crystal & symmetry & case & theory & remark & result \\
\hline
second intermediate on the aqueous OH⁻ pathway for breaking the Si-Si bond of the Si(OH)3-SiF3 silicon cluster & - & 3 further explicit waters, etchant at 1 mol/L, associative path; at this point: with the bond broken and a new group on the center & ωB97M-V/SMD//B3LYP-D4 & - & intrinsic atomic orbital charge on the central Si 1.94 e; intrinsic atomic orbital charge on the leaving Si 0.97 e \\
amorphous multicomponent oxide with In, Ga and Zn cations in a mole ratio of 1:4:1 & - & O atom (bonded to 3 Ga; 3.71 Å from the defect) at an O vacancy (charge +2; the missing O was bonded to 3 In and 1 Ga; nearest metals In at 2.4 Å, In at 2.5 Å, In at 2.5 Å, Ga at 2.5 Å and Ga at 3.2 Å) & HSE06 on r2SCAN geometries & such values missed their lab check; a learned potential made the glass; includes a lasting rearrangement of the glass; the sign means little, as η is near 1 & quadrupole coupling C_Q of ¹⁷O -4.58 MHz \\
amorphous InGaZnO4 with 6.9 OH per nm² & - & band of the O-H stretch of hydrogen-bonded OH bonded to two Zn (one mode per cell) at the reacting site after the step O-H* + AlMe3 → O-AlMe2* + CH4, 1.2 nm² cell & PBEsol & not checked against measurements; one small patch, and a learned potential made the glass; the product may have lower forms & infrared intensity (per cell, field normal to the surface) 23 km/mol \\
wurtzite GaN & P63mc & Be on Ga's site next to a vacancy of Ga, net spin 2 μB at charge -2 and 1 μB at charge -3 & HSE06 & the pair isn't bound at some charges; such values missed their lab check & emission width at 0 K (hole capture at charge -3) 0.34 eV \\
wurtzite AlN & P63mc, #186 & Au-on-Al substitution, charge +1, spin 3/2, about C3v symmetry, nucleus: Al with 4 N at 1.87 to 1.91 Å, 3.15 Å from the atom with the most spin, mean of 3 alike & PBEsol on HSE06 geometries & the isotropic part lacks core polarization & isotropic ²⁷Al hyperfine coupling a -1.84 MHz; axial ²⁷Al hyperfine coupling b (A∥ = a + 2b) 0.57 MHz \\
alpha-Al2O3 & R-3c, #167 & Ag interstitial, total magnetization (μB): 1 for q = 0, 0 for q = -1, metastable minimum for q = 0 & r2SCAN + one-dimensional multiphonon theory with HSE06 coupling & one charge is never the lowest (negative U); one vibration describes it poorly; near or past the s-wave limit, so it only shows fast capture; such values missed their lab check badly, and real capture can be far faster & direct multiphonon capture cross-section at 300 K (electron capture at charge 0) 3.5e-13 cm² \\
decomposition of the CoI adsorbate to Co and I adatoms on cobalt (0001) & - & - & RPBE//rev-vdW-DF2 & this method puts whole depositions too far uphill & reaction energy (each species adsorbed separately) -0.13 eV \\
α-quartz SiO2(0001) surface with a coverage of 9.7 F per nm² & - & etch step (*O)2SiF2 + Cl2(g) → (*O)SiClF2 + *OCl (Cl2 breaking the Si-O back bond), periodic surface cell, 1.44 nm² in area & HSE06-D3(BJ)//r2SCAN+rVV10 & not checked against measurements & adsorption energy before reaction (negative if bound) -0.19 eV; reaction energy (from the separated reactants to the product) 1.96 eV; reaction energy (from the separated reactants to the product, at the best site found) 1.89 eV \\
HfZrO4 & Cmmm & interstitial Ar & DD-RSH-CAM & this charge state isn't settled & distance from the Ar atom to its nearest neighbour, O (charge 0) 2.42 Å; distance from the Ar atom to its nearest neighbour, O (charge -2) 2.40 Å \\
diamond cubic Si & Fd-3m, #227 & Se–Ni complex (Se(Si)–Ni(i)), N↑ − N↓ equivalent to 0 μB at q = +2 and 1 μB at q = +1 & r²SCAN & this method missed its lab check & transition level above valence band (+2/+1) 0.13 eV; transition level below conduction band (+2/+1) 0.64 eV \\
beta-Ga2O3 & C2/m & Fe on Ga's site, octahedral Ga site, charge +1, 2 unpaired electrons, no free-carrier scattering, 1e20 defects/cm³ & HSE06 (partly with r2SCAN force constants) + T-matrix and Boltzmann transport & the same calculation in r2SCAN missed its lab check on dopants that give free carriers; the defect's scattering is probably a little low; leaves out scattering by the defect's spin or reorientation; the change in the bonds probably reaches beyond the atoms calculated & mean phonon-defect scattering rate from the force-constant change alone (1.5 THz) 0.41 ns⁻¹; mean phonon-defect scattering rate from the force-constant change alone (2 THz) 2.2 ns⁻¹; mean phonon-defect scattering rate from the force-constant change alone (3 THz) 7.8 ns⁻¹; mean phonon-defect scattering rate from the force-constant change alone (4 THz) 33 ns⁻¹; mean phonon-defect scattering rate from the force-constant change alone (6 THz) 37 ns⁻¹ \\
Au at the coincidence interface of Cu(111) with N-terminated WC-type TaN(0001) & - & one solute atom per 0.66 nm², matched at 4:3 surface cells, rotated by 30°, TaN strained by -0.6% and -0.6% & r²SCAN & not checked against measurements; an idealized interface, with no sites tried inside the TaN; the fracture surfaces are metastable; the host has moments that may be an artifact & free-surface segregation energy from a substitutional site in bulk Cu (negative if bound) (solute on the TaN fracture surface) -0.08 eV \\
VN & P-6m2, #187 & Be-on-vanadium substitution, Δμi ≤ 0 and vacancy E_f ≥ 0 as the only bounds on the rich limits, no limits from other compounds & RPBE on r2SCAN geometries & not checked against measurements; a structure wasn't relaxed in its final electronic state & solution energy (V-rich, Be from bulk Be) 3.24 eV; solution energy (N-rich, Be from bulk Be) 1.30 eV \\
monoclinic HfO2 & P21/c, #14 & Ca–N complex (Ca(Hf)–N(O)), q = +3, 3-fold coordinated O site, host O–Hf bond lengths 2.04–2.14 Å & r²SCAN & such values missed their lab check, which had only other elements & initial-state Hf 4f binding-energy shift from the perfect crystal (one atom 2.7 Å from the defect's centre) 0.89 eV; initial-state Hf 4f binding-energy shift from the perfect crystal (one atom 3.3 Å from the defect's centre) 0.67 eV; initial-state Hf 4f binding-energy shift from the perfect crystal (one atom 4.4 Å from the defect's centre) 1.03 eV \\
excess Ir atom in non-crystalline GeSe & - & q = +2, EF = Eg/2 above the VBM, average of the lowest-energy sites of all cells & HSE06 on r2SCAN geometries & not checked against measurements; a learned potential made the glass; charge or spin leaves the guest in some cells & solution energy (against a free Ir atom) -6.83 eV \\
first saddle point on the reaction path for Cd–Se bond rupture by HCl in water-solvated Cd(OH)(H2O)2-SeH (cluster model for CdSe) & - & 3 further explicit waters, etchant at 1 mol/L, its parts already together, a path on which the metal first binds the new group; at this point: Cd-Cl forms and Cd-O breaks & ωB97M-V/SMD//B3LYP-D4 & - & Cd-Se Wiberg bond order (bond to the leaving group) 0.41; intrinsic atomic orbital charge on the central Cd 1.45 e; intrinsic atomic orbital charge on the leaving Se -0.74 e; Cd-Cl Wiberg bond order (forming bond) 0.08 \\
gas-phase dissociation YCl3(py)⁺ → YCl3 + pyridine⁺ & - & py: pyridine & ωB97M-V//ωB97X-D3(BJ) & not checked against measurements & dissociation energy at 0 K 1.13 eV \\
loss of H⁺ and H2O from the neutral complex [Ti(C2O4)2(H2O)3] to form [Ti(C2O4)2(OH)(H2O)]⁻ in water & - & ligand, in any protonation state: oxalate & PBE0-D3(BJ)/SMD//B3LYP-D4 with no outer waters and a literature proton hydration energy & the same calculation in ωB97M-V/SMD missed its lab check; the method's mean absolute error on like measurements is 4.1 log units & pKa at 25 °C -9.7 \\
diamond (C) & - & substitutional Ag, charge +2, spin 1/2, about C3v symmetry, nucleus: C with 4 C at 1.49 to 1.56 Å and 1 Ag at 2.53 Å, 1.49 Å from the atom with the most spin, mean of 3 alike & PBEsol on HSE06 geometries & - & isotropic ¹³C hyperfine coupling a -13.7 MHz; axial ¹³C hyperfine coupling b (A∥ = a + 2b) 1.86 MHz; net spin on the atom (in its Voronoi cell) 0.011 electrons \\
the reaction Ru(C2H5)Cp(CO)2* → Ru(C2H5)Cp(CO)* + CO* on Ru(0001) precovered with 5.0 C2H5 per nm² & - & 1.59 nm² cell & harmonic transition-state theory on r2SCAN+rVV10//rev-vdW-DF2 & the same calculation in rev-vdW-DF2 missed its lab check on clean surfaces' barriers; the layer rearranges into a higher form than its reference, and a lower one may exist; the search may have missed a lower arrangement of the layer; any barrier to entering the layer is left out; may be too fast, as any rise to the separated fragments isn't counted & log10 of the reaction probability per collision from the gas (300 °C, if the layer doesn't block it) -0.1 \\
Zr(NMe2)4 adsorbed on Ge(100)-(2×1), with one OH and one H on each dimer, and every OH on the same side of the row & - & coverage 0.78 per nm², reacted: ZrC8H25N4 (with H from the surface, on O) & RPBE-D3//r2SCAN+rVV10 & not checked against measurements; other products may be lower & reactive adsorption energy from the gas (negative if exothermic) -2.39 eV \\
shorted MIM capacitor with a wurtzite Ga0.67Sc0.33N(0001) dielectric and W(110) electrodes & - & 8 cation planes thick, ordered alloy with zigzag chains of the rarer cation, bcc W strained to fit the film, single domain, at the interface that the polarization points toward & r2SCAN+rVV10 & not checked against measurements; an interface reacted & distance from the film's outermost cations to the electrode's first plane 2.54 Å; buckling of the electrode's first plane 0.46 Å; Bader charge of the nearer half of the electrode -0.81 e/nm²; mean Bader charge of the film's outermost N -1.65 e; greatest height of the film's N beyond its outermost cations -0.25 Å \\
metathesis reaction MoH(O)2Cl + AlH3 → MoH2(O)2 + AlH2Cl in the gas phase & - & - & PBE0-D3(BJ) on a saddle from the learned potential OrbMol-v2 & not checked against measurements; DFT didn't confirm this saddle & transition-state electronic energy relative to the separated reactants (singlet path, step 2 of 2) -126.8 kJ/mol \\
Mg-doped GaP (F-43m, 3.9×10²⁰ cm⁻³, 1.56% of Ga sites substituted) & - & neutral dopants in a periodic supercell, undoped r2SCAN lattice parameters, without SOC & LAK on r2SCAN geometries & not checked against measurements & Fermi level below the valence band edge 0.124 eV; Fermi level below the conduction band edge 2.358 eV \\
HfSiO4 & I41/amd & vanadium (V, which isn't a vacancy) on Hf's site, net spin 0 μB at charge +1 and 1 μB at charge 0 & HISS & such values missed their lab check & relaxation energy (charge +1, from the geometry of charge 0) 0.88 eV; Huang Rhys factor (charge +1, from the geometry of charge 0) 17; effective phonon energy (charge +1, along the +1/0 configuration coordinate) 41 meV; relaxation energy (charge 0, from the geometry of charge +1) 0.95 eV; Huang Rhys factor (charge 0, from the geometry of charge +1) 18; effective phonon energy (charge 0, along the +1/0 configuration coordinate) 42 meV \\
substitutional C on an O site with added H near the amorphous Al2O3/amorphous InGa3Zn2O8 interface & - & depth in a-InGa3Zn2O8 = 1.0 Å, relative to interface 1 & r²SCAN & one site in one model; one charge is only metastable; the glass itself may hold the carrier; the passivant doesn't stay bonded at the defect; includes a wider rearrangement of the stack; an unsure charge correction; its depth differs with its charge; the same calculation in HSE06 missed its lab check & transition level above valence band of amorphous InGa3Zn2O8 (+7/-1) 1.90 eV \\
amorphous In-Ga-O with In:Ga = 3:1 & - & In atom (neighbours O at 2.06, 2.10, 2.18 and 2.29 Å; H at 1.74 Å; nearest metal In at 3.20 Å; 1.74 Å from the defect) at an O vacancy holding one H (charge -1; as H on metal; the missing O was bonded to 4 In; nearest metals In at 1.7 Å, In at 2.3 Å, In at 2.4 Å, In at 2.7 Å and In at 3.2 Å) & HSE06 ΔSCF on r2SCAN geometries & not checked against measurements; a learned potential made the glass; it may ionize in a larger cell; metals trap two of the electrons, and in HSE06 such forms are almost never as stable as charge +1; without the cell's charged background, about 0.2 eV higher per unit of positive charge & core-level In 3d binding-energy shift (relative to its element's mean in the defect-free film) -0.59 eV \\
HF-induced splitting of Si(OH)3-OSi(OH)3 (SiO2 model cluster) at its Si–O bond under aqueous conditions & - & microsolvated by 2 extra waters, 1 mol/L etchant, associative route & PBE0-D3(BJ)/SMD//B3LYP-D4 & this method missed its lab check; the change with temperature is unreliable & log10 of the Eyring rate per bond in s⁻¹ (80 °C, 1 mol/L of etchant) 2.7 \\
O-vacancy defect in a-In-Al-Zn-O of metal composition In:Al:Zn = 3:1:2 (atomic) & - & - & HSE06 (relaxed in HSE06) & a learned potential made the glass; not checked against measurements; the RPA puts such levels lower in energy; some of its traps are shallow in r2SCAN, and may ionise in a larger cell & standard deviation over sites of the transition level (+2/0) 0.39 eV; standard deviation over sites of the transition level (+2/0, after any downhill hop at each charge) 0.36 eV; standard deviation over sites of the transition level (+2/0, with both charges kept at one site) 0.35 eV \\
Si0.5Ge0.5(100)-(2×1), with one Cl on each dimer atom & - & etch step (*Si)GeCl3 + *Si-Cl → *Si-*Si + GeCl4(g), where the two that stay were already bonded before the step (GeCl4 leaving, with a neighbour's Cl; once the site has reacted with 2 HCl), at the Ge that starts bonded to Cl at 2.15, Cl at 2.16, Cl at 2.16 and Si at 2.45 Å, whose 2.45 Å bond breaks, 1.22 nm² cell & RPBE//r2SCAN+rVV10 & r2SCAN+rVV10 missed its lab check on barriers; a higher saddle may lie on the way; includes the strain of a crowded layer; one random arrangement of the alloy; the saddle covers only part of the step & activation barrier 0.16 eV; overall barrier (largest rise from any state to a later one, desorption included) 0.16 eV \\
amorphous multicomponent oxide with In, Ga and Zn cations in a mole ratio of 1:1:2 & - & In atom (bonded to 6 O; 2.88 Å from the defect) at interstitial H (charge +1; as a hydroxyl; nearest metals Ga at 2.4 Å, Zn at 2.5 Å, Ga at 2.7 Å, Zn at 2.8 Å and In at 2.9 Å) & LAK on r2SCAN geometries & such values missed their lab check, which had only other elements; a learned potential made the glass; the sign means little, as η is near 1 & quadrupole coupling C_Q of ¹¹⁵In -215 MHz \\
amorphous In-Ga-O with In:Ga = 1:2 & - & O atom (of a hydroxyl; neighbours Ga at 1.95 Å (which has 5 O), In at 2.21 Å (5 O); H at 0.985 Å; 0.98 Å from the defect) at interstitial H (charge -1; as a hydroxyl; nearest metals Ga at 2.4 Å, Ga at 2.6 Å, In at 2.6 Å, Ga at 2.7 Å and In at 3.0 Å) & LAK on r2SCAN geometries & such values missed their lab check; a learned potential made the glass; metals trap two of the electrons, and in HSE06 such forms are almost never as stable as charge +1; the sign means little, as η is near 1 & quadrupole coupling C_Q of ¹⁷O -5.26 MHz; field-gradient asymmetry η 0.97 \\